1. Al$_{3}$Ba$_{4}$Ge (Pmm2, #25): r²SCAN germanium electric field gradient (V$_{zz}$) -5.44 ×10²¹ V/m², η$_{Q}$(Ge) 0.92, Ge NQCC (absolute value) 25.8 MHz, max. NQR freq. (Ge) 3.99 MHz
2. ZrPu$_{3}$Rb$_{4}$S$_{8}$ (R$\bar{3}$m, #166): r²SCAN+rVV10 Pu 6d partial density of states at the Fermi level per eV per Pu atom 0.31, Pu 5f partial density of states at the Fermi level per eV per Pu atom 1.98, Zr 4d partial density of states at the Fermi level per eV per Zr atom 0.98, S 3p partial density of states at the Fermi level per eV per S atom 0.045
3. Zr2Pt2GaBi (I-42d): r²SCAN E$_{form}$ -1.0 eV per atom
4. C$_{20}$H$_{14}$Br$_{2}$O$_{2}$ (P$\bar{1}$, #2): r²SCAN+rVV10 shifted to the HSE06 gap n(0) 1.84, optical permittivity ε$_{opt}$ 3.40, refractive index n (λ = 589 nm) 1.91, long-wavelength birefringence 0.292, birefringence at a wavelength of 589 nm 0.329, ν$_{d}$ 17
5. GaBaSi (P$\bar{6}$m2, #187): r²SCAN Ba 5d partial density of states at the Fermi level per eV per Ba atom 0.67, Ga 4s partial density of states at the Fermi level per eV per Ga atom 0.018, Ga 4p partial density of states at the Fermi level per eV per Ga atom 0.27, Si 3p partial density of states at the Fermi level per eV per Si atom 0.17
6. LaBa$_{2}$F$_{7}$ (P2$_{1}$/c, #14): r²SCAN F 2p orbital occupancy per atom 5.7, fluorine 2p band centre (filled states only, valence band top at zero) -1.05 eV
7. Al$_{2}$Cu$_{2}$Y (I4/mmm, #139): r²SCAN plasma frequency ω$_{p}$ 6.17 eV, rms Fermi velocity ⟨v_F²⟩^(1/2) 7.40 ×10⁵ m/s, ρλ 9.93 ×10⁻¹⁶ Ω m², minimum plasma frequency 5.52 eV, maximum Drude plasma frequency 6.46 eV, ρ × λ (best axis) 8.98 ×10⁻¹⁶ Ω m²
8. PbV2(P2O7)2 (P-1): r²SCAN+U saturation magnetisation μ_0M_s 0.18 T
9. AlNbO$_{4}$ (aluminum niobate) (C2/m, #12): r²SCAN m$_{e}$* 2.10 m_0
10. β-lithium aluminum hydride: r²SCAN+rVV10 shifted to the HSE06 gap n(0) 1.91, optical permittivity ε$_{opt}$ 3.65, refractive index n (λ = 589 nm) 1.96, long-wavelength birefringence 0.041, birefringence at a wavelength of 589 nm 0.046, ν$_{d}$ 26
11. MnZrTaO6 (P42nm): r²SCAN+U shortest Ta–O bond length 1.92 angstrom, shortest Mn–O bond length 1.96 angstrom, shortest Zr–O bond length 2.08 angstrom
12. WZn6 (Fm-3m): r²SCAN B 115 GPa